Computed values

Calculations on orthorhombic InHgAg6 in Amm2 with r2SCAN meta-GGA yield a volume per atom of 18.3 Å^3/atom.